DFT results

The Li_Ga (q = 0) defect in Li2GaAlTe4 (space group I-4, #82) (supercell of 32 atoms) was studied in AM05 (remark: doubtful: the moment doesn't fit the electron count, so bands are partly filled on this k-mesh), where its total spin moment m_s of the cell equals 0.774 μ_B and its largest single-site spin moment (m_max) equals 0.066 μ_B.

Sb substituting for Se (next to 2 Ti and 1 Zr) in a sheet of ZrTiSe4 (1 in 24) was studied in PET-OMat-S (machine-learned potential), where its substitution energy E_sub equals 2.09 eV.

Within DFT-PBE, the (111) surface of diamond cubic Si (space group Fd-3m) (12.6 Å film, hydrogen-capped) is found to have a slab thickness between the outermost non-H nuclei of 10.21 Å and a minimum interatomic distance excluding H atoms of 2.361 Å.

Within WC, the (100) face of Au5Ag (space group C2/m, #12) (14.3 Å thick) (remark: doubtful: it includes the strain energy of another functional's geometry) is found to have a specific surface energy of 0.97 J m⁻².

The (001) face of delta-titanium nitride (8.4 Å thick) was studied in PET-OMat-S (machine-learned potential), where its specific surface energy equals 1.10 J m⁻².

The (11-20) face of InAl2Sb3 (space group P3m1, #156) (4.5 Å thick) was studied in PBEsol+D3 (remark: doubtful: it includes the strain energy of another functional's geometry), where its specific surface energy equals 0.60 J m⁻².

Within rev-vdW-DF2, InScN2 (space group Cm, #8) is found to have a calculated lowest direct band-gap energy E_dir of 1.506 eV.

Ge2SbGaTe5 (space group P3m1, #156) was studied in DFT (LDA), where its density of electronic states g(E) within roughly 0.4 eV on either side of the Fermi level equals 0.326 states/eV per atom.